Calculated properties

Formula; Symmetry; Method; Remark; Energy relative to the composition-weighted average of Rh2NiAl3 and Rh2PtAl3 in their P4/mmm forms [meV atom⁻¹]
tetragonal Rh4NiPtAl6; I4/mmm; OFR2; doubtful: it includes the strain energy of another functional's geometry; -1.224